* CoN4Sc2Si in P-6m2, hexagonal: PET-OMat-S (machine-learned potential) average volume per atom 11.5 Å³ per atom
* AuCs2CuO2 in C2/m, monoclinic: MACE-MPA-0 (machine-learned potential) average volume per atom 29.1 Å³ per atom